rev-vdW-DF2 run on monolayer ZrS2 on a polar monolayer of CuGaP2Se6, √3×√3 on 1×1 cells, rotated by 30°, the polar layer strained to fit, the polar layer's dipole towards ZrS2, which lies on its side with the Cu (remark: not checked against measurements) finished: electrostatic potential step ΔV (upper minus lower vacuum) = 0.105 V
optB86b-vdW run on GaSe-like InTe monolayer supported on a polar α-In₂Se₃-like Ga₂Se₃ monolayer, √3×√3 on 2×2 cells, rotated by 30°, the polar layer strained to fit, the polar layer's dipole away from GaSe-type InTe, which lies on its sixfold side (remark: not checked against measurements) finished: electrostatic potential step ΔV (upper minus lower vacuum) = -1.020 V